compound & case & theory & remark & net Si deposition per ALD cycle at 100 °C [atoms/nm²] & net W deposition per ALD cycle at 100 °C [atoms/nm²] \\
\hline
thermal-mode ALD of WSi2, step 1 W(CO)6, step 2 SiH2Cl2, on the Si-terminated tetragonal WSi2(112) growth surface & doses: 10 Pa for 2 s then 100 Pa for 10 s, with 5 s purges & a mean-field microkinetic model on r²SCAN+rVV10//rev-vdW-DF2 (worse than guessing on published processes) & this model missed its lab check; growth from the precursor alone may be false; the model has no sink for the precursor's carbon, so any that stays limits growth; no growth of WSi2, with solid C favoured; that may be false, as this functional puts deposition too far uphill & 0.00 & 0.00 \\